Simulation summary

formula; case; functional; remark; energy relative to AbC AcB stacking [meV per unit cell]; interlayer spacing between the facing atomic planes [Å]
antiparallel (AP) bilayer SnS2 at 50% of the sliding displacement from AbC/AcB to AbC/BaC; biaxial strain ε = +4%, site order: bottom to top, uppercase = anion; optB86b-vdW; "not checked against measurements; sensitive to the choice of valence shells"; 25.68; 2.998